According to r2SCAN, the (101) FePtSb4 surface in P2/m, #10 has a WF of 4.56 eV.
According to LAK, Cs2Te4O9 in I-42d has a formation energy of -1.39 eV per atom.
At the r2SCAN level, Ta2V3Si3 in Ibam shows a mass density of 8.83 g/cc, a decomposition energy ΔEd (compound minus competing phases) of 47 meV per atom, an E_coh of 6.10 eV per atom and an electronic DOS g(EF) of 0.52 per eV per atom.
At the r2SCAN+rVV10 level, the (001) surface of Sc2Te in Pnma shows a surface energy γ of 1.15 J/m².
At the HSE06 level, orthorhombic perovskite DyCoO3 (remark: 4f levels left out) shows a computed lowest direct bandgap of 3.18 eV.
According to r2SCAN, NbV2C in P63/mmc, #194 has a mass density of 6.72 g/cc, a decomposition energy ΔEd (compound minus competing phases) of 142 meV per atom, an E_coh of 6.15 eV per atom and an electronic DOS g(EF) of 0.91 per eV per atom.
According to r2SCAN, the (110) beta-Ag3VO4 surface (remark: on (110), nearest to Ag and O) has a kinetic barrier to dissociation of surface-bound H2 with the r2SCAN meta-GGA of 0.09 eV, a r²SCAN co-adsorption energy of adjacent H2 fragments of -0.78 eV and a H2 dissociation TS energy (r2SCAN) of -0.06 eV.
According to r2SCAN, the (10-14) K3BaPt8 surface in R3m, #160 has a surface energy γ of 1.08 J/m².
According to LDA, a carbon interstitial defect in BaNiGe in Pnma, #62 has a binding energy of a single interstitial C atom of -1.73 eV, a volume change on inserting one C atom of 6.7 Å3 and a change in the cell's net magnetic moment due to a single carbon interstitial of 0.00 μB.
At the HSEsol level, PbCd16Zn15Se32 in I-4m2, #119 shows a computed energy gap of 1.31 eV.
According to r2SCAN, Ti6O7 in C2/m has an average volume per atom of 10.7 Å³ per atom.
At the r2SCAN+rVV10 level, the (001) WNi3 surface in Pmmn, #59 (spin-restricted) shows a WF of 4.96 eV.